Compound  Functional  Remark  Result
Zn diffusion along the Σ5 (310)[001] symmetric tilt grain boundary in fcc Cu  r²SCAN  this method missed its lab check  substitutional Zn energy relative to the most stable Zn site there 0.00 eV; energy difference between the substitutional Zn–vacancy pair on Cu sites and the most stable state of Zn there 0.62 eV; energy of the Zn interstitial/interstitialcy relative to the lowest-energy Zn configuration there 0.30 eV
Zn diffusion along the Σ7 (321)[-111] symmetric tilt grain boundary in fcc Al  RPBE  the same calculation in r2SCAN missed its lab check  substitutional Zn energy relative to the most stable Zn site there 0.00 eV; energy difference between the substitutional Zn–vacancy pair on Al sites and the most stable state of Zn there 0.31 eV; energy of the Zn interstitial/interstitialcy relative to the lowest-energy Zn configuration there 0.26 eV